{"formula": "Y4Lu4C3N", "sg": "C2/m", "xc": "BEEF-vdW", "remark": "doubtful: it includes the strain energy of another functional's geometry", "energy of mixing from Y8C3N and Lu8C3N in the R-3m structure [meV/atom]": -0.723}
{"formula": "Y7LuC3N", "sg": "R3m", "xc": "HSE12s", "remark": "doubtful: it includes the strain energy of another functional's geometry", "energy of mixing from Y8C3N and Lu8C3N in the R-3m structure [meV/atom]": -1.216}